Computed values

When an antiparallel bilayer of MgCl2 on H-MoTe2 midway between AbA BaC and AbA CbA stacking (sites lettered from the bottom, anions in capitals, strained to a common lattice) is calculated with rev-vdW-DF2 (remark: not checked against measurements; sensitive to the choice of valence shells), the ΔE relative to AbA BaC stacking is 12.33 meV per unit cell and the van der Waals gap (distance between facing atomic planes) is 3.517 Å.